Computed values

cubic RuTi in Pm-3m, cubic, scandium impurity atoms dissolved, chemical potentials bounded by the elemental phases or spontaneous vacancy formation, competing compounds not considered by PBEsol on r²SCAN geometries (remark: the same calculation in r2SCAN missed its lab check; this route is in doubt) => equilibrium activation energy of diffusion by Ti vacancies, from its most stable site (Ru-rich) 4.85 eV, equilibrium activation energy of diffusion by Ti vacancies, from its most stable site (Ti-rich) 6.36 eV
Ti2N in P42/mnm, dissolved Cd, rich limits set by the pure elements or spontaneous vacancies, ignoring other compounds by r2SCAN (remark: this method missed its lab check; this route is in doubt) => equilibrium activation energy of diffusion by Ti vacancies, from its most stable site (Ti-rich) 5.20 eV, equilibrium activation energy of diffusion by Ti vacancies, from its most stable site (N-rich) 3.00 eV
orthorhombic titanium monosilicide (TiSi) in Pnma, orthorhombic, niobium impurity atoms dissolved, chemical potentials bounded by the elemental phases or spontaneous vacancy formation, competing compounds not considered by RPBE on r²SCAN geometries (remark: the same calculation in r2SCAN missed its lab check) => equilibrium activation energy of diffusion by Ti vacancies, from its most stable site (Ti-rich) 6.66 eV, equilibrium activation energy of diffusion by Ti vacancies, from its most stable site (Si-rich) 5.18 eV
cubic titanium carbide (TiC) in Fm-3m, cubic, bismuth impurity atoms dissolved, chemical potentials bounded by the elemental phases or spontaneous vacancy formation, competing compounds not considered by RPBE on r²SCAN geometries (remark: the same calculation in r2SCAN missed its lab check; this route is in doubt) => equilibrium activation energy of diffusion by Ti vacancies, from its most stable site (Ti-rich) 7.04 eV, equilibrium activation energy of diffusion by Ti vacancies, from its most stable site (C-rich) 5.94 eV
hexagonal pentatitanium trisilicide (Ti5Si3) in P6_3/mcm, hexagonal, iron impurity atoms dissolved, chemical potentials bounded by the elemental phases or spontaneous vacancy formation, competing compounds not considered by r2SCAN (remark: this method missed its lab check; this route is in doubt) => equilibrium activation energy of diffusion by Ti vacancies, from its most stable site (Ti-rich) 6.06 eV, equilibrium activation energy of diffusion by Ti vacancies, from its most stable site (Si-rich) 4.25 eV
cubic titanium nitride (TiN) in Fm-3m, cubic, iridium impurity atoms dissolved, chemical potentials bounded by the elemental phases or spontaneous vacancy formation, competing compounds not considered by r2SCAN (remark: this method missed its lab check) => equilibrium activation energy of diffusion by Ti vacancies, from its most stable site (Ti-rich) 6.60 eV, equilibrium activation energy of diffusion by N vacancies, from its most stable site (Ti-rich) 3.18 eV, equilibrium activation energy of diffusion by Ti vacancies, from its most stable site (N-rich) 3.42 eV, equilibrium activation energy of diffusion by N vacancies, from its most stable site (N-rich) 8.86 eV
TiB2 in P6/mmm, dissolved Pt, rich limits set by the pure elements or spontaneous vacancies, ignoring other compounds by PBEsol on r²SCAN geometries (remark: the same calculation in r2SCAN missed its lab check; may not be converged with the cell's size; this route is in doubt) => equilibrium activation energy of diffusion by Ti vacancies, from its most stable site (Ti-rich) 12.27 eV, equilibrium activation energy of diffusion by Ti vacancies, from its most stable site (B-rich) 6.97 eV